DFT results

amorphous SiO2 with 4.1 OH per nm², carrying the product of O-H* + Ru(dmpd)2 → O-Ru(dmpd)* + Hdmpd, reaction Ru(dmpd)* + H2 → RuH* + Hdmpd, 1.45 nm² cell, gas at 10 Pa by transition-state theory on r2SCAN+rVV10 (remark: not checked against measurements; one patch of a glass that a learned potential made; the precursor's own reaction is doubtful; the slab has a lower form) → E_a for desorption of the gaseous product (Arrhenius, 250 °C) 2.79 eV, log10 of the pre-exponential factor for product desorption in s⁻¹ at 250 °C 20.7, decadic logarithm of the rate constant for release of the gaseous product from the surface in s⁻¹ at 250 °C -6.2